Computed values

Calculations on Be1 Ga2 Ge1 N4 (I-42m, no. 121) with Slack's formula on r2SCAN+rVV10's elastic constants yield a phonon thermal conductivity at T = 300 K (Slack model) of 35.7 W/m·K.
With DFT-HSE06, we obtain for Cu2 Pb5 Se6 (P4mm, no. 99) a magnetic moment per atom of 0.00 μB per atom.
With ensemble Monte Carlo (on r2SCAN's valleys corrected by HSE06), we obtain for As1 Be1 Li1 Se2 Si1 (C2221, no. 20) (bands: hse06, direction: fastest, kelvin: 300, field: 100, length: 50) (remark: with couplings borrowed from higher states) a transient electron drift velocity averaged over the initial 50 nm at 100 kV/cm of 1.27 10⁷ cm/s and an electron mobility parallel to the electric field (Monte Carlo) of 300 cm²/(V s).
With DFT-r2SCAN, we obtain for In3 Li1 Se4 (Pm-3m, no. 221) a magnetic moment per atom of 0.00 μB per atom.
With DFT-r2SCAN, we obtain for Ba1 Gd1 O3 (R-3c, no. 167) an atomic volume of 16.7 A^3/atom.
Calculations on F6 Ge1 Sn1 (R-3, no. 148) with DFT-HSE06 yield a theoretical Eg of 5.98 eV.
Calculations on As1 Sb1 Zn2 (P212121, no. 19) with DFT-HSE06 yield a theoretical minimum direct energy gap of 0.90 eV.
Calculations on Ag1 Cu2 Se4 Ta1 (P-42m, no. 111) (temperature: 300, mass of: Ag, mass: 6.9) with Boltzmann equation in PET-MAD, on a structure that the potential relaxed and DFT didn't, with Ag's mass set to 6.9 yield a MLIP-BTE ⟨κl⟩ at 300 K with one element assigned a different mass of 3.50 W/m·K, a lattice thermal conductivity along the most conductive direction at 300 K from the Boltzmann transport equation (machine-learned potential, atomic mass of one element changed) of 4.00 W/m·K, a phonon thermal conductivity κph in the lowest-κ direction at 300 K, from the Boltzmann equation with an ML potential and a modified mass for one element of 2.50 W/m·K, a lattice thermal conductivity anisotropy ratio κ_max/κ_min at 300 K (BTE, machine-learned potential, one element's mass changed) of 1.60, an isotopically pure κ_lat at 300 K (orientational average, phonon BTE, machine-learned force field, mass substitution on one element) of 3.53 W/m·K and a MLIP-BTE average phonon linewidth normalized by frequency at 300 K with mass substitution on one element of 3.31 %.
Calculations on N2 Na1 W1 (R-3m, no. 166) with rev-vdW-DF2 yield an atomic volume of 11.2 A^3/atom.
Calculations on a (010)-oriented surface of tribarium diantimonide (Ba3Sb2) (Fddd, no. 70) with DFT-r2SCAN yield a surface energy σ of 0.28 J/m^2.
With Boltzmann equation in r2SCAN, we obtain for Al19 Fe7 Ga5 (R3, no. 146) (temperature: 300) a r2SCAN direction-averaged lattice thermal conductivity κL at 300 K of 1.2 W/m·K, a lattice thermal conductivity along the least conductive direction at 300 K (BTE, r2SCAN) of 1.20 W/m·K, a r2SCAN Boltzmann-transport lattice thermal conductivity anisotropy (highest/lowest direction) at 300 K of 1.00, an average relative linewidth ⟨Γ/ω⟩ at 300 K from the r2SCAN phonon Boltzmann equation of 3.82 % and a relative coherence contribution to the lattice thermal conductivity at 300 K (BTE, r2SCAN) of 55.88 %.
Calculations on the (131) surface of NbTcB3 (Cmcm) with DFT-r2SCAN yield a surface energy σ of 2.35 J/m^2.
With an index that was given by hand, we obtain for Ga1 Ge3 Ir4 (R3, no. 146) (gap: HSE06) (remark: with an index that was given by hand) a two-pitch best-focus delta of the mask of 6.7 nm, a layer thickness d (OD = 3, λ = 193 nm) of 51 nm, a contrast for dense lines and spaces on the mask of 98.6 %, a 193 nm refractive index (RI) of the film of 2.80 and an extinction coefficient k of the film at 193 nm of 2.00.
Calculations on B2 O6 Sb1 Sc1 (R-3, no. 148) with DFT-r2SCAN yield a magnetic moment per atom of 0.00 μB per atom.
With DFT-r2SCAN, we obtain for Ag3 Mn1 (Pm-3m, no. 221) a largest atomic magnetic moment of 4.41 μB, a Js of 0.00 T, a magnitude of the spin polarisation P at the Fermi energy of 0.00 % and an energy by which FM order is favored over the best competing order of -53 meV per magnetic atom.
Calculations on As1 Ga1 Ge2 Ni4 Zr4 (R3m, no. 160) with DFT-r2SCAN yield an incompressibility of 145 GPa.